According to HSE06, the carbon self-interstitial in 3C-CSi (3C polytype, charge 0, spin 1, about D2d symmetry, nucleus: Si with 4 C at 1.88 to 1.90 Å, 3.46 Å from the atom with the most spin, mean of 8 alike) has a spin density integrated over the atom's Voronoi cell of 0.001 electrons.